- Cu2ZrTeSe2 (C2/m): r2SCAN shifted to the HSE06 gap b-axis refractive index at 589 nm 3.23, index of refraction at 26° to the a-axis for a wavelength of 589 nm 3.45, principal refractive index at 589 nm (axis inclined 15° to c) 3.86
- La6Ni2Ga (Immm): r2SCAN n(La 5d) per atom summed over filled states 2.3, DOS-weighted average of E − EF over occupied La 5d states -1.53 eV, n(La 4f) per atom summed over filled states 0.2, DOS-weighted average of E − EF over occupied La 4f states -1.35 eV, n(Ni 3d) per atom summed over filled states 8.8, DOS-weighted average of E − EF over occupied Ni 3d states -2.26 eV
- CuW2Cl10 (P-1, no. 2): r2SCAN+U+rVV10 mean Cu Bader volume 10.6 Å3, mean W Bader volume 12.9 Å3, mean Cl Bader volume 27.8 Å3
- Hf4NiPt (I422, no. 97): r2SCAN L* 80, a* (CIELAB colour) 0.00, colour coordinate b* 3, CIELAB chroma 3
- CuAuF5 (C2/c, no. 15): r2SCAN+U+rVV10 nearest-neighbour bond length d(Cu–F) 1.90 Å, nearest-neighbour bond length d(Au–F) 1.94 Å
- Ni4PdAl5 (P4/mmm, no. 123): r2SCAN ε2 at 0.5 eV excluding the intraband (Drude) term 26, ε2 at 0.75 eV excluding the intraband (Drude) term 6.8, ε2 at 1 eV excluding the intraband (Drude) term 3.6, ε2 at 1.25 eV excluding the intraband (Drude) term 3.2, ε2 at 1.5 eV excluding the intraband (Drude) term 3.8, ε2 at 2 eV excluding the intraband (Drude) term 5.3
- Rb3BiV2O8 (P-3m1, no. 164): r2SCAN n(V 3d) per atom summed over filled states 3.0, barycentre of the filled part of the V 3d band referenced to the valence band edge Ev -2.78 eV, n(O 2p) per atom summed over filled states 4.9, barycentre of the filled part of the O 2p band referenced to the valence band edge Ev -1.77 eV
- SrAu6Ge4 (I-42m): r2SCAN bare plasma frequency ωpl 3.99 eV, root-mean-square Fermi velocity 7.07 ×10⁵ m/s, λ × ρ0 23.2 ×10⁻¹⁶ Ω m², smallest principal plasma frequency 3.80 eV, maximum Drude plasma frequency 4.08 eV, ρλ product along the best axis 22.8 ×10⁻¹⁶ Ω m²
- ZrTi2Rh2In3 (Amm2, no. 38): r2SCAN n(In 5s) per atom summed over filled states 1.1, DOS-weighted average of E − EF over occupied In 5s states -6.22 eV, n(In 5p) per atom summed over filled states 2.3, DOS-weighted average of E − EF over occupied In 5p states -3.13 eV
- Na2TlUCl6 (R3, no. 146): r2SCAN+U convex hull distance ΔE_hull 43 meV per atom, ρ 3.94 g/cm3
- Rh2GeSb (Pmc21, no. 26): r2SCAN calculated band gap including spin-orbit coupling 0.00 eV
- SrV2(PO4)2·2H2O (C2/m, no. 12): r2SCAN+U n(O 2p) per atom summed over filled states 5.1, barycentre of the filled part of the O 2p band referenced to the valence band edge Ev -5.82 eV